DFT results

ZrTiFe2Sb2 (P-4m2, tetragonal) by r2SCAN+rVV10 -> heat of formation -0.39 eV atom⁻¹
SrFeO4 (I41/amd, tetragonal) by PBE -> heat of formation -1.75 eV atom⁻¹
ScBN2 (I-42d, tetragonal) by HSE06, on the structure from r2SCANh -> HSE06 electronic dielectric constant 6.87
Ru2HfSi (Fm-3m, cubic) by PBE -> incompressibility 228 GPa